Computed values

crystal  symmetry  functional  remark  result
MnGaSe3  Pnma  r2SCAN  -  phonon cut-off frequency ν_max 270 cm-1; mean phonon frequency 149 cm-1; Debye temp. (from avg. phonon frequency) 287 K; largest phonon band gap 21 cm-1; E_ZPE 27.8 meV atom⁻¹; specific heat capacity at constant volume c_V (T = 298 K) 0.327 J/(g K)
potassium neodymium telluride (KNdTe₂)  R3̄m  r2SCAN+rVV10  -  phonon cut-off frequency ν_max 169 cm-1; highest LO phonon frequency at Γ 169 cm-1; mean phonon frequency 99 cm-1; Debye temp. (from avg. phonon frequency) 189 K; largest phonon band gap 0 cm-1; E_ZPE 18.4 meV atom⁻¹
BaCa₂MgO₈Si₂  P3̄  r2SCAN  -  phonon cut-off frequency ν_max 1079 cm-1; highest LO phonon frequency at Γ 1078 cm-1; mean phonon frequency 408 cm-1; Debye temp. (from avg. phonon frequency) 782 K; largest phonon band gap 292 cm-1; E_ZPE 75.8 meV atom⁻¹
anti-Ruddlesden–Popper Ca4As2O  I4/mmm  r2SCAN  -  phonon cut-off frequency ν_max 490 cm-1; highest LO phonon frequency at Γ 471 cm-1; mean phonon frequency 189 cm-1; Debye temp. (from avg. phonon frequency) 362 K; largest phonon band gap 40 cm-1; E_ZPE 35.1 meV atom⁻¹
AgSScSe₂Sr  Cmcm  r2SCAN  -  phonon cut-off frequency ν_max 318 cm-1; highest LO phonon frequency at Γ 309 cm-1; mean phonon frequency 140 cm-1; Debye temp. (from avg. phonon frequency) 269 K; largest phonon band gap 0 cm-1; E_ZPE 26.1 meV atom⁻¹
yttrium gold oxide (Y₂AuO₄)  I4/mmm  r2SCAN  has imaginary modes; may be too low, without LO-TO splitting  phonon cut-off frequency ν_max 711 cm-1
potassium samarium iridium oxide (K₂Sm₂IrO₇)  R3̄c  r2SCAN  -  phonon cut-off frequency ν_max 708 cm-1; mean phonon frequency 297 cm-1; Debye temp. (from avg. phonon frequency) 570 K; largest phonon band gap 53 cm-1; E_ZPE 55.3 meV atom⁻¹; specific heat capacity at constant volume c_V (T = 298 K) 0.358 J/(g K)
tantalum nickel silicide (Ta₆Ni₁₆Si₇)  Fm3̄m  r2SCAN  -  phonon cut-off frequency ν_max 459 cm-1; mean phonon frequency 233 cm-1; Debye temp. (from avg. phonon frequency) 448 K; largest phonon band gap 37 cm-1; E_ZPE 43.4 meV atom⁻¹; specific heat capacity at constant volume c_V (T = 298 K) 0.289 J/(g K)